vanadium nitride in #187, diffusion of interstitial copper / r2SCAN meta-GGA (remark: not checked against measurements) / migration barrier (in all three dimensions): 2.97 eV / solution energy at the highest saddle (against bulk Cu): 11.65 eV
amorphous oxide with a metal composition of In:Ga:Zn = 3:1:1, O atom (bonded to 3 In and 1 Ga; 3.32 Å from the defect) at an O vacancy (charge +2; the missing O was bonded to 3 In; nearest metals In at 2.6 Å, In at 2.6 Å, In at 2.7 Å, In at 3.1 Å and In at 3.5 Å) / LAK on r2SCAN geometries (remark: such values missed their lab check; a learned potential made the glass) / quadrupole coupling C_Q of ¹⁷O: -1.48 MHz
clean (110) surface of tungsten in comparison with amorphous SiO2 bearing 4.1 OH per square nanometer, initial uptake of trimethylaluminium after the inhibitor (dimethylamino)trimethylsilane (100 Pa; a layer with a one-molecule gap in each cell wherever it stays), at 10 Pa precursor / transition-state theory on optB88-vdW//r2SCAN+rVV10 (no better than guessing on published processes) (remark: r2SCAN+rVV10 missed its lab check on sticking probabilities; first steps on ideal surfaces, not a film's selectivity; one patch of a glass that a learned potential made; the slab has a lower form; this approach missed its lab check on selectivity; uptake on SiO2 is rough; uptake on W(110) may be too high) / log10 of the uptake rate on W(110) over that on SiO2 (150 °C): 2.6 / log10 of the uptake rate on W(110) over that on SiO2 (250 °C): 3.3
a-InGaZnO4, In atom (bonded to 5 O; to 6 O without the defect; 3.93 Å from the defect) at an O vacancy holding one H (charge -1; as H on metal; the missing O was bonded to 1 In, 1 Ga and 1 Zn; nearest metals In at 1.6 Å, Ga at 1.7 Å, Zn at 2.5 Å, Zn at 2.7 Å and Ga at 3.7 Å) / r2SCAN meta-GGA (remark: such values missed their lab check, which had only other elements; a learned potential made the glass; metals trap two of the electrons, and in HSE06 such forms are almost never as stable as charge +1) / quadrupole coupling C_Q of ¹¹⁵In: 159 MHz / field-gradient asymmetry η: 0.55
amorphous oxide with a metal composition of In:Ga:Zn = 4:2:3, O atom (bonded to 3 In and 1 Zn; 3.45 Å from the defect) at an O vacancy (charge +2; the missing O was bonded to 3 In and 1 Ga; nearest metals In at 2.0 Å, In at 2.4 Å, In at 2.7 Å, Ga at 2.9 Å and In at 3.2 Å) / r2SCAN meta-GGA (remark: such values missed their lab check; a learned potential made the glass) / quadrupole coupling C_Q of ¹⁷O: -2.19 MHz / field-gradient asymmetry η: 0.39
isolated system of one neutral rubidium atom and one neutral yttrium atom, lowest-energy state found, separate α and β spatial orbitals / scalar-relativistic r2SCAN / net number of unpaired spins (0.35 Å apart): 0.00 / net number of unpaired spins (0.4 Å apart): 0.00 / net number of unpaired spins (0.45 Å apart): 0.00 / net number of unpaired spins (0.5 Å apart): 2 / net number of unpaired spins (0.6 Å apart): 0.00 / net number of unpaired spins (0.7 Å apart): 0.00
gaseous MoO2Cl(OH), name: chloro(hydroxo)dioxomolybdenum / CCSD(T)//ωB97X-D3(BJ) (remark: not checked against measurements) / vertical ionization energy: 11.88 eV / adiabatic ionization energy: 11.42 eV / vertical electron affinity: 0.94 eV / adiabatic electron affinity: 2.06 eV / anion vertical detachment energy: 2.80 eV
a single Mo adatom on Nb(110) / DFT (PBEsol) (remark: the same calculation in r2SCAN+rVV10 missed its lab check on barriers) / hopping diffusion barrier in the easiest direction: 0.441 eV